Within transition-state theory on r2SCAN+rVV10, the reaction Mo(CO)6 → Mo(CO)5* + CO* (dissociative adsorption) on Al(111) surface, no adsorbates or surface termination groups (1.10 nm² slab cell) (remark: this method missed its lab check on barriers) is found to have a log10 of the rate of crossing the barrier in s⁻¹ (from the gas at 1 Torr, per free site, 100 °C) of -5.6, a log10 of the rate of crossing the barrier in s⁻¹ (from the gas at 1 Torr, per free site, 200 °C) of -4.3, a log10 of the rate of crossing the barrier in s⁻¹ (from the gas at 1 Torr, per free site, 300 °C) of -3.5, a log10 of the rate of crossing the barrier in s⁻¹ (from the gas at 1 Torr, per free site, 400 °C) of -2.8, a log10 of the rate constant of crossing the barrier in s⁻¹ (from the adsorbed state, 100 °C) of 1.9 and a log10 of the rate constant of crossing the barrier in s⁻¹ (from the adsorbed state, 200 °C) of 4.0.